Simulation summary

At the transition-state theory on rev-vdW-DF2//r2SCAN+rVV10 level, H2 adsorbed on methylated amorphous SiO2 (a model of SiOCH), with 2.8 Si-CH3 and 1.4 OH per nm², carrying the product of Ru(chd)(CO)3 → Ru(chd)(CO)2* + CO (1.45 nm² supercell, gas pressure 10 Pa) (remark: not checked against measurements; one patch of a glass that a learned potential made; the slab may have a lower form) shows a log10 of the equilibrium fractional coverage by the intact molecule, ignoring reactions (250 °C) of -7.0.